Simulation summary

r²SCAN run on rhombohedral InGaAl3P5 (R3m, No. 160), biaxially strained by +3.6% in the (0001) plane, cell otherwise fixed finished: mean distance to the nearest neighbour = 2.412 Å, shortest distance from P to its first shell of neighbours = 2.375 Å, longest distance from P to its first shell of neighbours = 2.581 Å
r²SCAN run on monoclinic RhMn3Ag2 (Pm, No. 6) finished: volume = 16 Å³ per atom